Q: What does rev-vdW-DF2 give for a (100)-oriented monoclinic Sc₃In₂N₅ surface (#12) (t_film = 9.3 Å)?
A: The electron affinity (EA) is 3.9 eV.

Task: estimate the RPBE+D3 result for a sheet of Janus SnSSe (P3m1) (3 layers) (remark: doubtful).
Answer: electron affinity (EA) 4.9 eV

Q: What does DFT (PBE) give for a (110)-oriented tetragonal SiO₂ surface (#82) (t_film = 6.2 Å)?
A: The electron affinity (EA) is 4.3 eV.
Measurements on SiO2 (phase not stated) find an electron affinity of 0.9 eV.

Q: What does r2SCAN+rVV10 give for a two-dimensional (2D) nanosheet of orthorhombic Sn₂AsBr (#31) (2 monolayers)?
A: The electron affinity (EA) is 4.7 eV.